the reaction TiF4(g) + 7/2 SiCl4(g) + 15/2 H2(g) → TiSi2(s) + SiHF3(g) + 1/2 SiF2(g) + 14 HCl(g)
functional: r2SCAN+rVV10//rev-vdW-DF2
remark: this method missed its lab check, putting depositions too far uphill
electronic reaction energy ΔEr: 10.96 eV
Gibbs free energy change at 200 °C for gaseous reactants and products each at 1 bar: 8.13 eV
Gibbs free energy change at 300 °C for gaseous reactants and products each at 1 bar: 7.53 eV
Gibbs free energy change at 400 °C for gaseous reactants and products each at 1 bar: 6.94 eV